Q: What does DFT (r2SCAN) give for orthorhombic CoMn3ZrSc (Amm2)?
A: The maximum on-site magnetic moment is 3.22 Bohr magnetons, the magnetisation μ0M is 0.00 T, the Fermi-level spin polarization magnitude is 0.00 % and the energy change from FM to the most stable non-FM ordering is -84 meV per magnetic atom.

Q: What does DFT (r2SCAN) give for tetragonal RhRb3O2 (P41212) (remark: the magnetic order is undecided)?
A: The maximum on-site magnetic moment is 1.06 Bohr magnetons, the magnetisation μ0M is 0.15 T and the energy change from FM to the most stable non-FM ordering is 1 meV per magnetic atom.

Q: What does DFT (r2SCAN) give for monoclinic PbNi2Gd3 (P21/m)?
A: The maximum on-site magnetic moment is 7.21 Bohr magnetons, the magnetisation μ0M is 1.82 T, the Fermi-level spin polarization magnitude is 16 % and the energy change from FM to the most stable non-FM ordering is 4 meV per magnetic atom.

Task: estimate the r²SCAN+U result for orthorhombic TiTbLa2O6 (Cmc21) (remark: 4f moments left out; the magnetic order is undecided).
Answer: maximum on-site magnetic moment 0.58 Bohr magnetons, magnetisation μ0M 0.08 T and energy change from FM to the most stable non-FM ordering 0.0 meV per magnetic atom

Q: What does r²SCAN+U give for orthorhombic RhMnLaO4 (Pnma)?
A: The maximum on-site magnetic moment is 4.17 Bohr magnetons, the magnetisation μ0M is 0.00 T and the energy change from FM to the most stable non-FM ordering is -7 meV per magnetic atom.

Q: What does DFT (r2SCAN) give for orthorhombic Cr4LuSi2 (Pnnm) (remark: the magnetic order is undecided)?
A: The maximum on-site magnetic moment is 2.61 Bohr magnetons, the magnetisation μ0M is 0.08 T and the Fermi-level spin polarization magnitude is 19 %.

Q: What does DFT (r2SCAN) give for orthorhombic MoV2Sr3Ge3 (Pmmn)?
A: The maximum on-site magnetic moment is 1.19 Bohr magnetons, the magnetisation μ0M is 0.00 T and the Fermi-level spin polarization magnitude is 0.00 %.

Task: estimate the DFT-PBEsol result for Nb2V4InSn (P4/mmm).
Answer: maximum on-site magnetic moment 1.28 Bohr magnetons, magnetisation μ0M 0.00 T, Fermi-level spin polarization magnitude 0.00 % and energy change from FM to the most stable non-FM ordering -48 meV per magnetic atom

Q: What does DFT (r2SCAN) give for monoclinic NiLa2Ba2As4 (P21/m) (remark: the magnetic order is undecided)?
A: The maximum on-site magnetic moment is 0.34 Bohr magnetons, the magnetisation μ0M is 0.00 T, the Fermi-level spin polarization magnitude is 0.00 % and the energy change from FM to the most stable non-FM ordering is -2 meV per magnetic atom.

Task: estimate the DFT (r2SCAN) result for BaTa3Zn5 (P-3m1) (remark: the magnetic order is undecided).
Answer: maximum on-site magnetic moment 0.09 Bohr magnetons, magnetisation μ0M 0.02 T and Fermi-level spin polarization magnitude 1 %

Q: What does DFT (r2SCAN) give for orthorhombic Ga3Cu5Cr2 (Pmm2)?
A: The maximum on-site magnetic moment is 3.22 Bohr magnetons, the magnetisation μ0M is 0.00 T, the Fermi-level spin polarization magnitude is 0.00 % and the energy change from FM to the most stable non-FM ordering is -239 meV per magnetic atom.

Q: What does DFT (r2SCAN) give for LiCo2MoN4 (I-42m)?
A: The maximum on-site magnetic moment is 1.96 Bohr magnetons, the magnetisation μ0M is 0.00 T, the Fermi-level spin polarization magnitude is 0.00 % and the energy change from FM to the most stable non-FM ordering is -249 meV per magnetic atom.